InSb5Te9 (P3m1), neutral antimony-site vacancy (VSb) (site 4 of 5), vs. pure elements, 45 atoms/cell | DFT-LDA | formation enthalpy 1.58 eV